Calculated properties

compound; space group; system; functional; result; expt.
NiS2; Pnnm; -; r2SCAN meta-GGA; ΔH_f -0.33 eV/atom; NiS2 (Pa-3): formation enthalpy -131.4 kJ/mol (298 K)
BaAuGe3; I4mm; -; r2SCAN meta-GGA; electron-phonon resistivity at 300 K 20.7 μΩ·cm; -
hexagonal NbIrGe; P6̄m2; -; HISS+SOC; "N(E) within ~0.2 eV of E_F 0.218 states/eV per atom; Fermi velocity averaged over the Fermi surface 5.459 10⁵ m/s"; -
tetragonal Ga₅P₂As₂Sb; I4̄m2; -; DFT-LDA; m_e* 0.05 m_0; -
Cd5SnS5Te; P3m1; -; optB88-vdW; frequency of the lowest Γ-point optical mode (negative values denote imaginary frequencies) 21.38 cm^-1; -
ZrAlC2; P4/mmm; -; DFT (PBEsol); ΔH_f -0.01 eV/atom; -
monoclinic RbKZnSn; P2₁/m; under biaxial strain of +2.4% in the (001) plane; r2SCAN meta-GGA; "energy relative to the unstrained structure 1.728 meV/atom; mean in-plane stress (negative in compression) 0.305 GPa"; -
triclinic Co₂Ir₂Sb₄TeSe₃; P1; -; PET-OMat-S (machine-learned potential); bulk modulus B 111 GPa; -